Simulation summary

| crystal | system | theory | remark | segregation energy of Ce from the film's middle, negative if favorable [eV per Ce] |
|---|---|---|---|---|
| free-standing (001) slab of monoclinic (P21/c) HfO2 with 6 cation layers | 2×1 lateral cell (53 Å²), no adsorbates, 1 substitutional Ce at Hf sites, dopants in the subsurface cation layer | r2SCAN on r2SCAN+rVV10 geometries | the same calculation in r2SCAN+rVV10 missed its lab check | -0.138 |
| free-standing (001) slab of monoclinic (P21/c) ZrO2 with 6 cation layers | 2×1 lateral cell (54 Å²), no adsorbates, 1 substitutional Ce at Zr sites, dopants in the subsurface cation layer | PBEsol on r2SCAN+rVV10 geometries | the same calculation in r2SCAN+rVV10 missed its lab check | -0.344 |